Computed values

wurtzite AlN [P63mc], Sb on N's site, charge +2, spin 1, about Cs symmetry, nucleus: Al with 4 N at 1.87 to 2.04 Å, 1 Sb at 2.56 Å and 3 Al at 2.57 to 2.58 Å, 2.56 Å from the atom with the most spin by PBEsol on HSE06 geometries (remark: the isotropic part lacks core polarization) → isotropic ²⁷Al hyperfine coupling a -8.49 MHz, axial ²⁷Al hyperfine coupling b (A∥ = a + 2b) 2.48 MHz